First-principles data

r2SCAN run on Pt3Co in Pm-3m, -0.75% uniaxial strain parallel to [110] finished: mass density = 18.59 g/cm³, average nearest-neighbor distance = 2.718 Å, shortest Co–X distance (X in the first shell) = 2.718 Å, longest Co–neighbour distance in the first coordination sphere = 2.734 Å, average lateral strain = 0.156 %
r2SCAN run on Ta3W2Si3 in Imm2 finished: mass density = 13.02 g/cm³, average nearest-neighbor distance = 2.655 Å, cell length a = 3.276 Å, unit-cell edge length b = 4.128 Å, length of lattice vector c = 18.77 Å, mean first-shell distance ⟨R⟩ for the Si site = 2.842 Å
r2SCAN run on Pd7V3 in C2/m, ferromagnetic (010) planes stacked antiferromagnetically finished: mass density = 10.18 g/cm³, average nearest-neighbor distance = 2.702 Å
PBEsol run on ZnSiBiSb in I212121 finished: mass density = 6.156 g/cm³, average nearest-neighbor distance = 2.629 Å, cell length a = 6.091 Å, unit-cell edge length b = 6.182 Å, length of lattice vector c = 12.15 Å, ⟨d⟩ from the Bi site to its 4 NNs = 2.688 Å
rev-vdW-DF2 run on Mo2Nb2SeTe7 in P3m1 finished: mass density = 7.382 g/cm³, average nearest-neighbor distance = 2.739 Å, cell length a = 3.567 Å, length of lattice vector c = 27.56 Å, ⟨d⟩ from the Nb site to its 6 NNs = 2.790 Å
rev-vdW-DF2 run on Lu2GeBr2 in P-3m1 finished: mass density = 7.124 g/cm³, average nearest-neighbor distance = 2.831 Å, cell length a = 4.018 Å, length of lattice vector c = 9.710 Å, ⟨d⟩ from the Lu site to its 6 NNs = 2.843 Å
r2SCAN run on In3BN2As2 in Cm finished: mass density = 6.196 g/cm³, average nearest-neighbor distance = 2.020 Å, cell length a = 11.48 Å, unit-cell edge length b = 3.734 Å, length of lattice vector c = 6.690 Å, lattice parameter β (conventional cell) = 94.71 °
r2SCAN run on Zn7Ba2Ge in P-4m2 finished: mass density = 6.114 g/cm³, average nearest-neighbor distance = 2.782 Å, cell length a = 4.511 Å, length of lattice vector c = 10.74 Å, ⟨d⟩ from the Ge site to its 4 NNs = 2.637 Å
r2SCAN run on Ir4BSi in C2/m finished: mass density = 16.31 g/cm³, average nearest-neighbor distance = 2.115 Å, cell length a = 5.561 Å, unit-cell edge length b = 5.730 Å, length of lattice vector c = 5.313 Å, lattice parameter β (conventional cell) = 103.7 °
r2SCAN run on Ta2RhPt in Cmmm finished: mass density = 17.21 g/cm³, average nearest-neighbor distance = 2.820 Å, cell length a = 5.641 Å, unit-cell edge length b = 7.982 Å, length of lattice vector c = 2.827 Å, ⟨d⟩ from the Ta site to its 12 NNs = 2.823 Å
r2SCAN run on CaIrPd in Imma finished: mass density = 10.25 g/cm³, average nearest-neighbor distance = 2.782 Å, cell length a = 5.152 Å, unit-cell edge length b = 5.426 Å, length of lattice vector c = 7.850 Å, ⟨d⟩ from the Pd site to its 6 NNs = 2.712 Å
PBEsol run on Cu2MnMgN in P4/mmm (remark: not the ground state) finished: mass density = 6.142 g/cm³, average nearest-neighbor distance = 2.103 Å, cell length a = 3.952 Å, length of lattice vector c = 3.815 Å, ⟨d⟩ from the Cu site to its 2 NNs = 1.976 Å
PBEsol run on MgSn2Bi2 in Cmc21 finished: mass density = 8.074 g/cm³, average nearest-neighbor distance = 3.066 Å, cell length a = 5.549 Å, unit-cell edge length b = 16.49 Å, length of lattice vector c = 6.110 Å, mean first-shell distance ⟨R⟩ for the Bi site = 3.197 Å
r2SCAN run on Zn2Lu3Y3N2 in R-3m finished: mass density = 7.660 g/cm³, average nearest-neighbor distance = 2.519 Å, cell length a = 6.628 Å, length of lattice vector c = 32.49 Å, ⟨d⟩ from the Lu site to its 2 NNs = 2.314 Å
r2SCAN run on BiAuCa in P4/nmm finished: mass density = 9.041 g/cm³, average nearest-neighbor distance = 3.031 Å, cell length a = 4.842 Å, length of lattice vector c = 6.989 Å, ⟨d⟩ from the Au site to its 12 NNs = 3.170 Å
PBEsol run on AlSnMn2 in P4/mmm finished: mass density = 7.391 g/cm³, average nearest-neighbor distance = 2.637 Å, cell length a = 3.193 Å, length of lattice vector c = 5.632 Å, ⟨d⟩ from the Sn site to its 14 NNs = 2.864 Å
PBEsol run on RhLaLi2 in Cmcm finished: mass density = 5.147 g/cm³, average nearest-neighbor distance = 2.675 Å, cell length a = 3.951 Å, unit-cell edge length b = 9.449 Å, length of lattice vector c = 8.839 Å, ⟨d⟩ from the Li site to its 12 NNs = 3.109 Å
PBEsol run on WCo3 in Pm-3n, spins alternating (111) planes finished: mass density = 13.14 g/cm³, average nearest-neighbor distance = 2.362 Å
r2SCAN run on Zn4S2SeTe in P4/mmm finished: mass density = 5.848 g/cm³, average nearest-neighbor distance = 2.568 Å, cell length a = 3.772 Å, length of lattice vector c = 10.62 Å, ⟨d⟩ from the Zn site to its 6 NNs = 2.663 Å
r2SCAN run on Ti4CdCaO8 in Amm2 finished: mass density = 5.256 g/cm³, average nearest-neighbor distance = 2.049 Å, cell length a = 10.10 Å, unit-cell edge length b = 3.046 Å, length of lattice vector c = 9.692 Å, ⟨d⟩ from the Cd site to its 6 NNs = 2.334 Å
HSE06 run on GaInSc2N4 in Pm finished: mass density = 4.930 g/cm³, average nearest-neighbor distance = 2.035 Å
r2SCAN run on Sn2CuSrGe in I4mm finished: mass density = 6.457 g/cm³, average nearest-neighbor distance = 2.727 Å, cell length a = 4.734 Å, length of lattice vector c = 10.58 Å, ⟨d⟩ from the Cu site to its 5 NNs = 2.619 Å
r2SCAN run on Sn6SSeTe4 in P-3m1 finished: mass density = 6.154 g/cm³, average nearest-neighbor distance = 3.081 Å, cell length a = 4.401 Å, length of lattice vector c = 21.46 Å, ⟨d⟩ from the Sn site to its 6 NNs = 3.109 Å
r2SCAN run on InCuIrTa in F-43m finished: mass density = 14.37 g/cm³, average nearest-neighbor distance = 2.746 Å, cell length a = 6.341 Å, ⟨d⟩ from the Ta site to its 8 NNs = 2.746 Å